Q: What does LAK on r²SCAN geometries give for an In atom (neighbours O at 2.03, 2.15, 2.16, 2.16 and 2.30 Å; nearest metal Ga at 3.08 Å; 6.15 Å from the defect) at an O vacancy (charge +1; the missing O was bonded to 3 In and 1 Zn; nearest metals In at 2.3 Å, In at 2.4 Å, Zn at 2.5 Å, In at 2.8 Å and Ga at 3.0 Å) in amorphous indium gallium zinc oxide with an atomic ratio of In:Ga:Zn = 2:1:3 (remark: not checked against measurements; a learned potential made the glass; the isotropic part lacks core polarization; this form is never the stable one in HSE06)?
A: The isotropic ¹¹⁵In hyperfine coupling is 25.3 MHz, the principal ¹¹⁵In hyperfine value (smallest in size) is 24.5 MHz, the principal ¹¹⁵In hyperfine value (middle in size) is 25.5 MHz and the principal ¹¹⁵In hyperfine value (largest in size) is 25.9 MHz.

Task: estimate the DFT-PBEsol result for wurtzite-type AlN with beryllium substituted on 8.33% and tin on 8.33% of the cation sites (zero pressure, one Al40Be4Sn4N48 SQS).
Answer: longitudinal sound speed along c at open circuit 9.82 km/s

Task: estimate the transition-state theory on rev-vdW-DF2//r²SCAN+rVV10 result for the reaction AlMe2(OiPr) → AlC4H10O* + CH3* (AlMe2(OiPr) = isopropoxodimethylaluminium) at a full inhibitor layer of acetylacetone (enol) (bound by Hacac → C5H7O2* + ½ H2; 2.7 per nm²), less one molecule per cell, on clean W(110) (A = 1.48 nm², P = 10 Pa) (remark: not checked against measurements; from a constrained structure, not a true saddle; the product can fall back, so it assumes a further step that takes 1 s; with estimated vibrations).
Answer: log10 of the net rate per site in s⁻¹, ignoring competing reactions (150 °C) 4.1, log10 of the net rate per site in s⁻¹, ignoring competing reactions (250 °C) 3.5 and log10 of the net rate per site in s⁻¹, ignoring competing reactions (350 °C) 3.0

Q: What does harmonic transition-state theory on RPBE//rev-vdW-DF2 give for the reaction Si2H6* → 2 SiH3* on Si-terminated ZrSi2(021) (axes c < a < b) (remark: DFT didn't follow the whole path)?
A: The log10 of the backward rate constant in s⁻¹ (300 °C, per site at unit coverages) is -2.4 and the log10 of the reaction probability per collision from the gas (300 °C) is -7.5.